Simulation summary

- hexagonal TiSe(10-10)/orthorhombic KCuO2(010) interface: r2SCAN+rVV10 with HSE06 band edges (remark: this method failed a lab check: a barrier's change between two metals on one substrate) Schottky barrier to the conduction band 1.65 eV, Schottky barrier to the valence band 1.29 eV
- Fm-3m ScAs(100) on Fm-3m HgF2(100): r2SCAN+rVV10 with HSE06 band edges (remark: this method failed a lab check: a barrier's change between two metals on one substrate) Schottky barrier to the conduction band 0.0951 eV, Schottky barrier to the valence band 2.39 eV
- fcc Cu(110)/half-Heusler YNiSb(110) interface: r2SCAN+rVV10 with HSE06 band edges (remark: this method failed a lab check: a barrier's change between two metals on one substrate) Schottky barrier to the conduction band 0.262 eV, Schottky barrier to the valence band 0.139 eV
- TiSi/CdTe(110) contact: r2SCAN with HSE06 band edges (remark: this method failed a lab check: a barrier's change between two contacts on one III–V crystal; this method failed a lab check: a barrier's change between two nitrides or other such compounds on Si or Ge) Schottky barrier to the conduction band 0.158 eV, Schottky barrier to the valence band 1.09 eV
- NiTe2 contact to MoTe2 monolayer: r2SCAN+rVV10 with HSE06 band edges (remark: this method failed a lab check: a barrier's change between two contacts, against spectra) Schottky barrier to the conduction band 0.725 eV, Schottky barrier to the valence band 0.650 eV
- Fm-3m Pd(110) on F-43m SiC(110), fit 2: r2SCAN+rVV10 with HSE06 band edges (remark: this method failed a lab check: a barrier's change between two metals on one substrate) Schottky barrier to the conduction band 0.867 eV, Schottky barrier to the valence band 1.36 eV [lab value: Pd on SiC (6H): Schottky barrier for electrons = 1.62 eV ((000-1) face, 300 K, n-type, C face, I-V)]
- trigonal TiTe2(0001)/rhombohedral AgInO2(01-12) interface: r2SCAN+rVV10 with HSE06 band edges (remark: this method failed a lab check: a barrier's change between two metals on one substrate) Schottky barrier to the conduction band 0.625 eV, Schottky barrier to the valence band 0.992 eV
- face-centered cubic Rh(111)/tetragonal AlInAs2(100) [zincblende (110)] interface, lattice match 4: r2SCAN+rVV10 with HSE06 band edges (remark: this method failed a lab check: a barrier's change between two metals on one substrate) Schottky barrier to the conduction band 0.328 eV, Schottky barrier to the valence band 1.07 eV
- NaCl-type HoAs(100)/monoclinic Y2SiO5(10-1) interface: r2SCAN+rVV10 with HSE06 band edges (remark: this method failed a lab check: a barrier's change between two metals on one substrate; 4f levels left out) Schottky barrier to the conduction band 2.29 eV, Schottky barrier to the valence band 4.27 eV
- cubic TiN(100)/rhombohedral LaAlO3(11-20) interface: r2SCAN+rVV10 with HSE06 band edges (remark: this method failed a lab check: a barrier's change between two metals on one substrate) Schottky barrier to the conduction band 0.916 eV, Schottky barrier to the valence band 4.33 eV
- tetragonal Co2B(101)/cubic Ge(100) interface: r2SCAN+rVV10 with HSE06 band edges (remark: this method failed a lab check: a barrier's change between two metals on one substrate) Schottky barrier to the conduction band 0.591 eV, Schottky barrier to the valence band 0.0800 eV
- D03-ordered Fe3Al(110)/cubic CoAl2O4(110) interface: r2SCAN+rVV10 with HSE06 band edges (remark: this method failed a lab check: a barrier's change between two metals on one substrate) Schottky barrier to the conduction band 2.54 eV, Schottky barrier to the valence band 2.55 eV